Calculated properties

the reaction Hf(NH2)Br4* → HfBr4* + NH2* on Hf/N-terminated HfN(100) | optB88-vdW//rev-vdW-DF2 (remark: this method puts whole depositions too far uphill) | energy of reaction with all species adsorbed separately 0.09 eV
MgZn3Se4 (space group P-43m, no. 215), silicon in an interstitial position (Si_i), ordered alloy | G₀W₀@r²SCAN + r²SCAN relaxation energies (remark: a lower state may be missing; the host's gap may be too narrow; not converged with the cell's size; not checked against measurements) | trap level E_t − E_v (+/2+) 1.72 eV | trap level E_t − E_v (0/+) 1.84 eV
N(CH3)2* → CH3NCH2* + H* on C-precovered, Si-terminated NbSi2(10-12) (5.9 C/nm²), in-plane cell area 1.53 nm² | harmonic transition-state theory on rev-vdW-DF2 (remark: this method missed its lab check on clean surfaces' barriers; the surface itself rearranges; the layer rearranges into a lower form than its reference; the layer has a lower arrangement that the search missed; counts from the reactant's rearranged layer; the top may be too high, as its layer is in a higher form than the reactant's; the search may have missed a lower arrangement of the layer; the layer is metastable; a lower path, on which other bonds change too, may exist; the barrier may be too low, as DFT didn't follow the whole path) | log10 of the forward rate constant in s⁻¹ at 200 °C -1.3 | log10 of the forward rate constant in s⁻¹ at 300 °C 1.1 | log10 of the forward rate constant in s⁻¹ at 400 °C 2.7
α-Al2O3(0001) (hydroxylated, bridging OH: 15.3 nm⁻²), band of the Al-O stretch of OH bonded to two Al (one mode per cell) at the reacting site after the step O-H* + SiMe2(NMe2)2 → O-SiMe2(NMe2)* + HNMe2, in-plane cell area of 1.4 nm² | PBEsol (remark: not checked against measurements; the product may have lower forms; less sure, as it couples to atoms that were held; rough, from few k-points) | sum of the two in-plane components of the infrared intensity per cell 70 km/mol
β-Ga2O3:V (C2/m) with [V] = 1.6×10²¹ cm⁻³ (4.17% of the Ga sites), periodically repeated neutral dopants, site with 6 O neighbors and point symmetry m, r2SCAN lattice constants of the pristine host, no SOC | LAK on r²SCAN geometries (remark: not checked against measurements) | theoretical mean position of the lowest impurity band in the majority spin channel within the gap above E_VBM 1.97 eV | theoretical minimum energy of the lowest spin-majority impurity band in the band gap, measured from the valence band maximum 1.95 eV | theoretical majority-spin lowest impurity band in the gap, top above the valence band maximum 1.99 eV | occupancy of the lowest majority-spin impurity band in the band gap 100 % | percentage of the lowest majority-spin impurity band in the gap residing on V 87 % | share on V's neighbours of the lowest majority-spin impurity band in the gap 7 %
gaseous c-C5F8, name: octafluorocyclopentene | binary-encounter-Bethe (BEB) theory on G0W0 levels//ωB97X-D3(BJ) (remark: not checked against measurements) | total EI cross section (12 eV) 0.0173 Å² | total EI cross section (15 eV) 0.312 Å² | total EI cross section (20 eV) 1.90 Å² | total EI cross section (30 eV) 6.71 Å² | total EI cross section (50 eV) 12.5 Å² | total EI cross section (70 eV) 15.0 Å²
a-InGaZnO4 model prepared by cooling at 3 K/ps, Zn atom (with a share of the trapped electrons; neighbours O at 1.98, 2.06 and 2.13 Å; nearest metal Ga at 2.44 Å; 1.72 Å from the defect) at an O vacancy holding one H (charge -1; as H on metal; the missing O was bonded to 2 Ga and 2 Zn; nearest metals Ga at 1.6 Å, Zn at 1.7 Å, Zn at 2.0 Å, Ga at 2.5 Å and Zn at 3.4 Å) | r2SCAN (remark: a learned potential made the glass; it may ionize in a larger cell; metals trap two of the electrons, and in HSE06 such forms are almost never as stable as charge +1) | change in atomic-sphere s occupancy Δn_s (same atom, with the defect minus without) 0.08
the reaction Al(CH3CH(CH2)CH3)2* + RuF5* → Al(CH3CH(CH2)CH3)2F* + RuF4* on Al/Ru-terminated RuAl(110) | harmonic transition-state theory on optB88-vdW//rev-vdW-DF2 (remark: the same calculation in rev-vdW-DF2 missed its lab check on barriers) | log₁₀(k_−1/s⁻¹), reverse step, per site with θ = 1 for each reacting adsorbate, T = 300 °C -2.7
amorphous Ga-Zn mixed oxide with a molar Ga-to-Zn ratio of 1:5, O atom (neighbours Ga at 1.84 Å (which has 4 O), Zn at 1.98 Å (4 O), Zn at 2.00 Å (4 O)), defect-free, melt-quenched sample 7, broadened by 1 eV, energy scale aligned to the experimental peak of ZnO | LAK with a full core hole on r²SCAN geometries (remark: not checked against measurements; a learned potential made the glass) | oxygen K-edge photoabsorption cross section at peak 1 of 2 1.09 Mb | absolute height of the 2nd of 2 peaks in the oxygen K-edge absorption spectrum 0.44 Mb
β-Ga2O3 (space group C2/m), Be on Ga's site next to Be on Ga's site, charge -1, spin 1/2, on the Ga site with 4 O at a mean 1.84 Å and the Ga site with 4 O at a mean 1.84 Å, about Cs symmetry, nucleus: Ga with 6 O at 1.92 to 2.12 Å, 2.12 Å from the atom with the most spin | r²SCAN on HSE06 geometries (remark: the isotropic part lacks core polarization; in a test radical the isotropic part was over 25% off the all-electron value) | ⁶⁹Ga isotropic hyperfine coupling -47.3 MHz | anisotropic part (A∥ − a_iso)/2 of the ⁶⁹Ga hyperfine interaction -1.23 MHz
amorphous In-Zn mixed oxide with a molar In-to-Zn ratio of 5:1, O atom (bonded to 4 In; 3.80 Å from the defect) at an O vacancy with one H 4.1 Å away (charge +1; as H on metal; the missing O was bonded to 4 In; the metals nearest to the vacant site are In at 2.2 Å, In at 2.3 Å, In at 2.5 Å, In at 2.7 Å and Zn at 2.9 Å) | HSE06 on r²SCAN geometries (remark: such values missed their lab check; a learned potential made the glass) | ¹⁷O NMR quadrupolar coupling parameter C_Q -2.54 MHz
gaseous GaMe(NMe2), name: (dimethylamido)(methyl)gallium | binary-encounter-Bethe (BEB) theory on G0W0 levels//ωB97X-D3(BJ) (remark: not checked against measurements) | total EI cross section (8 eV) 0.0792 Å² | total EI cross section (10 eV) 0.670 Å² | total EI cross section (12 eV) 1.40 Å² | total EI cross section (15 eV) 2.90 Å² | total EI cross section (20 eV) 6.32 Å² | total EI cross section (30 eV) 11.0 Å²
MgZnO2 (space group Pmc21, no. 26), boron dopant on a magnesium site (BMg), ordered alloy | DD-RSH-CAM + a hydrogenic model with r²SCAN's band mass (remark: the host's gap may be too wide; this method missed its lab check) | trap level E_t − E_v (0/+) 5.65 eV | trap depth E_c − E_t (0/+) 0.08 eV
Ge(100)-(2×1), with one I on each dimer atom, etch step (*Ge)2(*GeI)GeI + HI(g) → (*Ge)2GeI2 + *GeHI (HI breaking the Ge-Ge dimer bond), 1.28 nm² cell | transition-state theory on r²SCAN+rVV10 (remark: this method missed its lab check on barriers) | decadic logarithm of the barrier-crossing frequency per vacant site in s⁻¹ from the gas at 1 Torr and 25 °C -33.2 | decadic logarithm of the barrier-crossing frequency per vacant site in s⁻¹ from the gas at 1 Torr and 250 °C -17.7 | decadic logarithm of the barrier-crossing frequency per vacant site in s⁻¹ from the gas at 1 Torr and 600 °C -9.3 | log₁₀[k(25 °C)/s⁻¹] for reaction from the adsorbed complex -26.9 | log₁₀[k(250 °C)/s⁻¹] for reaction from the adsorbed complex -10.2
rearranged form of amorphous Si3N4 with NH2 and NH, one impact of a neutral 35 eV Ar atom, incident along the normal, aimed at a point 0.1 Å from the highest Si atom, on a line that passes 0.60 Å from H 0.7 Å above the top and 0.66 Å from N at the top, slab at 0 K | r²SCAN molecular dynamics (remark: the total energy wasn't well conserved; one trajectory, not a mean; a learned potential made the glass) | maximum recoil energy E_r,max of Si slab atoms 1.43 eV | maximum recoil energy E_r,max of N slab atoms 14.39 eV | maximum recoil energy E_r,max of H slab atoms 2.79 eV
the reaction CH3CH2I* → CH2CH2I* + H* on Ir(111) precovered with 1.9 (Cp) per nm², 1.61 nm² cell | harmonic transition-state theory on optB88-vdW//rev-vdW-DF2 (remark: the same calculation in rev-vdW-DF2 missed its lab check on clean surfaces' barriers; the layer has a lower arrangement that the search missed; any barrier to entering the layer is left out; further bonds break past the saddle) | decadic logarithm of the reactive sticking coefficient at 300 °C in the absence of blocking by the layer 0.0
polar orthorhombic (Pca21) ZrO2 with Er on 6.25% of the cation sites and compensating vacancies on 1.56% of the O sites, (111) film at +2% biaxial strain, one quasi-random Zr30Er2O63 cell, uniform polarization reversal with the polar and spacer layers swapping roles | PBEsol (remark: the same calculation in r2SCAN+rVV10 missed its lab check; real films switch at far lower fields) | theoretical intrinsic coercivity from the steepest slope of the polarization-reversal path, forward 4.9 MV/cm | intrinsic E_c from the steepest slope of the path (backward) 3.0 MV/cm
Ga3AlP4 (space group P-43m, no. 215), niobium dopant on a gallium site (NbGa), ordered alloy | r²SCAN with HSE06 band edges (remark: less sure for a partly filled d or f shell; a charge may not be stable) | trap level E_t − E_v (+/2+) 0.21 eV | trap depth E_c − E_t (+/2+) 2.08 eV | trap level E_t − E_v (−/0) 2.22 eV | trap depth E_c − E_t (−/0) 0.07 eV
zircon (ZrSiO4), aluminum-phosphorus pair (AlSi–PSi), charge +1, spin 1/2, about Cs symmetry, nucleus: P with 4 O at 1.54 Å, part of the defect, 5.24 Å from the atom with the most spin | PBEsol on HSE06 geometries (remark: the isotropic part lacks core polarization; in a test radical the isotropic part was over 25% off the all-electron value) | isotropic hfcc a(³¹P) -0.91 MHz | b(³¹P) (A∥ = a + 2b) 0.16 MHz
bcc Mo Σ5 (210)[001] symmetrical tilt grain boundary with Ca impurity, solute coverage of one atom per 0.89 nm² | r2SCAN (remark: this method missed its lab check) | segregation energy at the most stable site, relative to a substitutional site in bulk Mo (negative = favorable segregation) -1.54 eV
Mo(CO)6 on an aminated monoclinic HfO2(001) slab with 3.8 bridging NH2 and 3.8 bridging OH per nm², intact molecule, surface coverage 0.95 nm^-2 | HSE06-D3//r²SCAN+rVV10 (remark: not checked against measurements; the surface is metastable, as it has a lower form) | energy of adsorption, negative when adsorption is favorable -0.76 eV
Cu2O (space group Pn-3m), interstitial H, charge 0, D2d symmetry, local vibrational mode: the 2nd highest of 2 found about its light atoms, 2-fold degenerate | r2SCAN (remark: its lab check passed, but had no case like this; may lie within the host's longitudinal optical band) | harmonic wavenumber ν̃ 679 cm-1 | wavenumber ν̃ in the harmonic approximation from the smaller displacement set of the XC functional comparison 681 cm-1
reaction Si2H6* → 2 SiH3* on Si-terminated CoSi2(111) precovered with 1.3 iPr-amd per nm², 1.49 nm² cell, iPr-amd: N,N'-diisopropylacetamidinate | r²SCAN+rVV10//rev-vdW-DF2 (remark: the same calculation in rev-vdW-DF2 missed its lab check on clean surfaces' barriers) | activation energy (E_a) relative to the adsorbed reactant state 0.92 eV | reverse reaction barrier with respect to separately adsorbed products 2.62 eV | TS energy vs. gas-phase reactant 0.62 eV
glassy TiSi2O6, one H2O molecule | transition-state theory on r²SCAN+rVV10 (remark: not checked against measurements; a learned potential made the glass; may hold only below about 10^-4 Pa; uncertain by an order of magnitude or more; a real film may be far more permeable; in some cells one of the path's saddles is unconfirmed, so the barrier may be too low, or a lower path may be missing) | log₁₀[P/(mol m⁻¹ s⁻¹ Pa⁻¹)] for the dilute gas at 25 °C, 5-cell median -18.1
wurtzite GaN with Zn on 16.7% of the cation sites and Sn on 16.7% of the cation sites, stress-free, one quasi-random Ga32Zn8Sn8N48 cell, lowest unconstrained path found for polarization reversal in 48 formula units | r2SCAN (remark: not checked against measurements) | ferroelectric switching barrier 93.2 meV per formula unit
amorphous Ga-Zn mixed oxide with a molar Ga-to-Zn ratio of 1:1, O atom (bonded to 1 Ga and 3 Zn; 2.84 Å from the defect) at an O vacancy (charge +2; the missing O was bonded to 2 Ga and 1 Zn; nearest metals Zn at 2.0 Å, Ga at 2.2 Å, Ga at 2.9 Å, Zn at 3.3 Å and Ga at 3.5 Å) | HSE06 on r²SCAN geometries (remark: such values missed their lab check; a learned potential made the glass) | ¹⁷O NMR quadrupolar coupling parameter C_Q 1.83 MHz
SiH3(NiPr2) on the bare GaN(10-10) surface, intact molecule, surface coverage 1.01 nm^-2 | r²SCAN+rVV10 (remark: at best metastable, as a reacted form is lower in r2SCAN+rVV10) | shortest N-Ga bond length between adsorbate and surface 2.29 angstrom | largest Si-N bond length change upon adsorption 0.073 angstrom | largest C-N bond length change upon adsorption 0.059 angstrom | largest Si-H bond length change upon adsorption -0.021 angstrom
wurtzite indium(III) nitride, strontium dopant on an indium site (SrIn), using elemental reference phases for the atomic chemical potentials | HSE06 (remark: an unsure finite-size correction; not checked against measurements) | formation energy ΔE_f with the Fermi level at the center of the bandgap 0.91 eV | defect charge state q (E_F at midgap) 0.00 e | charge-state 0 formation energy (E_F at the VB maximum) 0.91 eV | charge-state -1 formation energy (E_F at the VB maximum) 1.26 eV
ZB indium(III) phosphide, potassium dopant on an indium site (KIn), 1E20 defects/cm3 of charge -2, K relaxes away from the ideal site, phonon scattering by carriers not included | r²SCAN + T-matrix and Boltzmann transport (remark: this method missed its lab check on dopants that give free carriers; the defect's scattering is probably a little low) | thermal conductivity (lattice part, 200 K) 21.3 W/(m·K) | thermal conductivity (lattice part, 400 K) 13.0 W/(m·K) | thermal conductivity (lattice part, 600 K) 9.43 W/(m·K)
Co adatom on pseudomorphic 2 ML Ti/Ta(110) | transition-state theory on PBEsol (remark: not checked against measurements; functionals disagree on its spin; the added element's arrangement is assumed; the prefactor is assumed, and may be tenfold off) | adatom-surface atom exchange rate per path at 25 °C 440 s⁻¹ | adatom-surface atom exchange rate per path at 100 °C 40000 s⁻¹ | adatom-surface atom exchange rate per path at 250 °C 6.7e+06 s⁻¹ | adatom-surface atom exchange rate per path at 400 °C 1.2e+08 s⁻¹
SiH3SiH2SiH2 at Ni-terminated Ni2Si(100) (δ phase, b < a < c axis convention) precovered by 13.4 Si per nm², in-plane cell area 1.05 nm² | r²SCAN+rVV10//rev-vdW-DF2 (remark: the same calculation in rev-vdW-DF2 missed its lab check on clean surfaces; the surface itself rearranges; an adsorbate has partly split) | ΔE_ads relative to the clean surface (positive = weaker adsorption) 2.83 eV
alpha-quartz GeO2 (space group P3121), F on O's site next to Hf on Ge's site, charge +1, atom: F with 1 Ge at 1.73 Å, part of the defect | PBEsol ΔSCF on r²SCAN geometries (remark: such values missed their lab check, which had only other elements) | F 1s core-level binding energy shift relative to substitutional F on the O site in charge state +1 -2.01 eV